DFT results

CCSD(T)//ωB97X-D3(BJ) gives the gas-phase dissociative ionization e⁻ + CO(OH)2 → C(OH)2 + O⁺ + 2 e⁻ (parent molecule: carbonic acid) a thermochemical threshold at 0 K of 20.15 eV.
ωB97M-V//ωB97X-D3(BJ) predicts that the reaction WF6(g) + e⁻ → WF5(g) + F⁻(g) (remark: not checked against measurements) has a thermochemical threshold at 0 K of 1.58 eV.
r2SCAN-D4//ωB97X-D3(BJ) predicts that the gas-phase reaction e + V(CF3)Cl3 → V(CF3)Cl2 + Cl⁺ + 2e (remark: not checked against measurements) has a thermochemical threshold at 0 K of 16.72 eV.
r2SCAN-D4//ωB97X-D3(BJ) predicts that the gas-phase reaction e + CF3CF2CHF2 → CF3CF2CHF + F⁺ + 2e (parent molecule: 1,1,1,2,2,3,3-heptafluoropropane) has a thermochemical threshold at 0 K of 22.34 eV.
CCSD(T)//ωB97X-D3(BJ) predicts that the gas-phase dissociative electron attachment e⁻ + MgCpH → MgH + Cp⁻ (remark: not checked against measurements) has a thermochemical threshold at 0 K of 1.93 eV.
PBE0-D3(BJ)//ωB97X-D3(BJ) gives the gas-phase dissociative ionization e⁻ + AuMe(PF3) → AuMe + PF3⁺ + 2 e⁻ (remark: not checked against measurements) a thermochemical threshold at 0 K of 12.70 eV.
B2GP-PLYP-D3(BJ)//ωB97X-D3(BJ) predicts that the OH⁺ + InF(OH) + 2e⁻ fragmentation channel of gas-phase InF(OH)2 under electron impact (remark: not checked against measurements) has a thermochemical threshold at 0 K of 16.38 eV.
B2GP-PLYP-D3(BJ)//ωB97X-D3(BJ) gives the gas-phase EI fragmentation HfH4 + e⁻ → [HfH3]⁺ + H + 2e⁻ (remark: not checked against measurements) a thermochemical threshold at 0 K of 10.62 eV.
ωB97M-V//ωB97X-D3(BJ) gives the gas-phase dissociative ionization e⁻ + tBuBr → tBu + Br⁺ + 2 e⁻ (parent molecule: tert-butyl bromide) a thermochemical threshold at 0 K of 14.60 eV.
ωB97M-V//ωB97X-D3(BJ) predicts that the gas-phase dissociative ionization e⁻ + Cu(NMe2) → Cu⁺ + NMe2 + 2 e⁻ (remark: not checked against measurements) has a thermochemical threshold at 0 K of 9.56 eV.
CCSD(T)//ωB97X-D3(BJ) predicts that the gas-phase dissociative electron attachment e⁻ + AlHPh → AlPh + H⁻ (remark: not checked against measurements) has a thermochemical threshold at 0 K of 1.23 eV.
r2SCAN-D4//ωB97X-D3(BJ) predicts that the gas-phase dissociative electron attachment e⁻ + EtNH2 → NH2CH2CH2 + H⁻ (parent molecule: ethylamine) (remark: not checked against measurements) has a thermochemical threshold at 0 K of 3.40 eV.
PBE0-D3(BJ)//ωB97X-D3(BJ) predicts that the gas-phase dissociative ionization e⁻ + InH2(hmds) → InH2 + hmds⁺ (rearranged) + 2 e⁻ (hmds: bis(trimethylsilyl)amido) (remark: not checked against measurements) has a thermochemical threshold at 0 K of 8.98 eV.
PBE0-D3(BJ)//ωB97X-D3(BJ) gives the gas-phase ion-pair dissociation e⁻ + COCl2 → CCl2⁺ + O⁻ + e⁻ (remark: not checked against measurements) a thermochemical threshold at 0 K of 14.85 eV.
PBE0-D3(BJ)//ωB97X-D3(BJ) predicts that the gas-phase dissociative electron attachment e⁻ + CuCl(CNMe) → Cu(CNMe)⁻ (as loosely held pieces) + Cl (CNMe: methyl isocyanide) (remark: not checked against measurements) has a thermochemical threshold at 0 K of 4.38 eV.
B2GP-PLYP-D3(BJ)//ωB97X-D3(BJ) predicts that the gas-phase dissociative electron attachment e⁻ + TiCl3(NH2) → TiCl3⁻ + NH2 (remark: not checked against measurements) has a thermochemical threshold at 0 K of 1.51 eV.